DFT results

Co2NiGa (P4/mmm) was studied in GGA-PBEsol (remark: doubtful: the cell is unstable against strain in DFT), where its shear modulus (VRH average) equals 66.51 GPa, its Hill-averaged Young's modulus equals 180.2 GPa, its second-order elastic constant C11 equals 253.3 GPa, its second-order elastic constant C12 equals 211.5 GPa, its second-order elastic constant C13 equals 168.8 GPa and its second-order elastic constant C33 equals 260.3 GPa. Within rVV10, SnPt2S3Se3 (P3m1) is found to have a second-order elastic constant C33 of 36.14 GPa, a second-order elastic constant C44 of 14.70 GPa and a ν_VRH of 0.266. Within rVV10, triclinic C3F6 (P-1, no. 2) (at p = 2 GPa) (remark: without LO-TO splitting) is found to have a highest optical phonon frequency at Γ of 1756 1/cm. Within WC, tetragonal YbNi2Ge2 (I4/mmm, no. 139) (uniaxially strained by -1.5% along [001]) is found to have an electronic density of states near the Fermi level (within about 0.2 eV) of 1.546 states/eV per atom. Sr2ScAuO6 (Fm-3m) was studied in SevenNet-l3i5 (machine-learned potential), where its cell volume per atom equals 13.4 Å³/atom. orthorhombic Ni3Se (Cmcm, no. 63) was studied in GGA-PBEsol, where its cell volume per atom equals 11.9 Å³/atom. trigonal Ag2ClI (P3m1, no. 156) was studied in GGA-PBEsol, where its bulk modulus K equals 34 GPa. orthorhombic PdAg2Se (Cmcm, no. 63) ((001) biaxial strain, ε = -2.25%) was studied in SCAN, where its electronic density of states near the Fermi level (within about 0.2 eV) equals 0.122 states/eV per atom. NaCl3 (R-3m) (+0.5% uniaxial strain along [1-100]) was studied in PET-OMat-S (machine-learned potential), where its strain energy equals 0.007 meV/atom and its uniaxial stress (tension positive) equals 0.021 GPa. Within GGA-PBEsol, Pt4Au2Se3S3 (P3m1) is found to have a cell volume per atom of 18.4 Å³/atom. monoclinic B6P5As (Cm, no. 8) (applied [001]–[010] shear of +1.12%) was studied in evGW@r2SCAN, where its calculated lowest direct bandgap equals 2.168 eV. As measured, Ar (Fm-3m) has a = 5.311 Å (fcc, 40 K) and a density of 1.77 g/cm³ (solid, solid). Within HSE06+D3, fcc Ar (Fm-3m) is found to have an a-axis length of 5.541 Å, a ρ of 1.560 g/cm³, a mean nearest-neighbour distance of 3.918 Å, a shortest bond length from Ar to its first coordination sphere of 3.918 Å and a maximum first-shell bond length around argon of 3.918 Å.